Computed values

SiGe (F-43m) with Sb on 1.56% of the Ge sites (3.7×10²⁰ cm⁻³), ordered alloy, periodic array of neutral dopants, at the undoped r2SCAN lattice, no spin-orbit coupling by LAK on r2SCAN geometries (remark: the same calculation in HSE06 missed its lab check) → calculated carrier-induced bandgap shift at matched electron density (undoped host, uniform neutralising background) -0.001 eV, optical effective mass of the undoped host with the same number of electrons added in a jellium background 0.338 m_e, unscreened free-carrier plasma energy of the undoped crystal with as many electrons and a uniform neutralising background 1.22 eV
polar orthorhombic (Pca21) HfO2 with Ca on 6.25% of the cation sites and Mo on 6.25% of the cation sites, stress-free, one quasi-random Hf28Ca2Mo2O64 cell by HSE06 (remark: not checked against measurements) → average ion-clamped dielectric constant ε_∞ 4.53
H2O adsorbate on Ru(0001) precovered with ethylcyclopentadienyl at an areal density of 1.9 nm⁻², simulation cell of 1.59 nm² in the surface plane by r2SCAN+rVV10//rev-vdW-DF2 (remark: the same calculation in rev-vdW-DF2 missed its lab check on clean surfaces) → E_ads (negative if bound) -0.60 eV
the reaction WBr* + H* → W* + HBr* on W(110) by r2SCAN+rVV10//rev-vdW-DF2 (remark: this method puts whole depositions too far uphill) → Δ_rE for separately adsorbed species 2.59 eV